[RPBE//rev-vdW-DF2] bond cleavage in WOF4* forming WOF3* + F* on Si-terminated tetragonal WSi2(112) after preadsorption of 14.5 F atoms nm⁻², 1.24 nm² surface supercell (remark: the layer has a lower arrangement that the search missed; the surface itself rearranges; the layer rearranges into a higher form than its reference, and a lower one may exist; may include a further rebuilding of the surface): energy of the transition state relative to the gas-phase reactant = 2.87 eV
[rev-vdW-DF2] the reaction TiI4* → TiI3* + I* on Al-terminated Al3Ti(110) precovered with 3.6 CH3CH(CH2)CH3 per nm², 1.4 nm² cell (remark: this method missed its lab check on clean surfaces' barriers; any barrier to entering the layer is left out): energy of the transition state relative to the gas-phase reactant = 0.19 eV
[rev-vdW-DF2] RhCl3* dissociation to RhCl2* and Cl* on the Al/Rh-terminated RhAl(110) surface at a preadsorbed CH3CH(CH2)CH3 coverage of 3.0 nm⁻², 1.01 nm² surface supercell (remark: this method missed its lab check on clean surfaces' barriers; the layer rearranges into a higher form than its reference, and a lower one may exist): energy of the transition state relative to the gas-phase reactant = -4.46 eV, energy of the transition state less that on the clean surface, both relative to the gas = 0.11 eV
[optB88-vdW//rev-vdW-DF2] the reaction Al(CH3)2Cl* → Al(CH3)Cl* + CH3* on Al-terminated RuAl(100) precovered with 2.5 acac per nm², 1.61 nm² cell, acac: acetylacetonate (remark: the same calculation in rev-vdW-DF2 missed its lab check on clean surfaces' barriers; the saddle has no imaginary mode on a rigid slab; any barrier to entering the layer is left out): energy of the transition state relative to the gas-phase reactant = -0.94 eV